Computed values

Within TASK, S-on-O substitution near the interface between an amorphous HfO₂ overlayer and a MoS₂ monolayer (d = 1.2 Å from interface 1 into a-HfO₂, local coordination 3 × Hf) (remark: one site in one model; one charge is only metastable; includes a wider rearrangement of the stack; not converged with the cell's size; the same calculation in HSE06 missed its lab check) is found to have a trap level E_t(+4/+3) measured from E_V of the MoS₂ monolayer of 1.78 eV.
Within HSE06+D3(BJ), the H-decorated V_S near the interface between amorphous Al₂O₃ and monolayer MoS₂ (distance to interface 1 = 1.5 Å, in 1L-MoS₂) (remark: one site in one model; the passivant doesn't stay bonded at the defect; its depth differs with its charge; this method missed its lab check) is found to have a trap level E_t(+1/0) measured from E_V of the MoS₂ monolayer of 0.95 eV.